DFT results

Calculations on Sc<sub>4</sub>LaS<sub>6</sub> [No. 63] with r2SCAN meta-GGA yield a lanthanum 5d occupation number per atom of 1.8, a lanthanum 4f occupation number per atom of 0.2, a centre of gravity of the occupied La 4f states with respect to the Fermi energy of -3.10 eV, a scandium 3d occupation number per atom of 1.9, a sulfur 3p occupation number per atom of 4.7 and a centre of gravity of the occupied S 3p states with respect to the Fermi energy of -4.82 eV.
With r2SCAN+rVV10, we obtain for Al<sub>3</sub>AsSe<sub>3</sub> [No. 8] an aluminum 3p occupation number per atom of 1.7, an arsenic 4s occupation number per atom of 1.4, an occupied As 4s band center relative to the valence band maximum of -11.32 eV, an arsenic 4p occupation number per atom of 3.9, an occupied As 4p band center relative to the valence band maximum of -3.07 eV and a selenium 4p occupation number per atom of 4.6.
Calculations on C<sub>9</sub>H<sub>24</sub>Al<sub>2</sub>N<sub>2</sub> [No. 13] with r2SCAN+rVV10 yield a carbon 2p occupation number per atom of 3.4 and an occupied C 2p band center relative to the valence band maximum of -3.30 eV.
With r2SCAN meta-GGA, we obtain for chalcopyrite CGSe [No. 122] a copper 3d occupation number per atom of 9.8, an occupied Cu 3d band center relative to the valence band maximum of -1.88 eV, a gallium 4s occupation number per atom of 1.1, an occupied Ga 4s band center relative to the valence band maximum of -7.92 eV, a gallium 4p occupation number per atom of 1.7 and a selenium 4p occupation number per atom of 4.6.